First-principles data

α-quartz GeO₂ (P3₁21), F-for-O substitution adjacent to an Al-for-Ge substitution | HSE06 | complex binding energy (Al_Ge[0] + F_O[+] → (Al_Ge–F_O)[+], positive means attraction): 0.64 eV | complex binding energy (Al_Ge[-] + F_O[+] → (Al_Ge–F_O)[0], positive means attraction): 1.53 eV
CaIn(110) (I4/mmm), Ca₂In₂-terminated, with In beneath | r2SCAN | work function Φ: 3.26 eV
alpha-V2O5 (Pmmn), Ti on V's site, in the growth that favours it most | r²SCAN+rVV10 with HSE06 band edges | energy of defect formation with the Fermi level at the gap centre: 1.83 eV
β-Si₃N₄, interstitial O | r2SCAN (remark: the host may rearrange around O_i(-2)) | charge-state transition level (2-/0) referenced to the VBM: 1.78 eV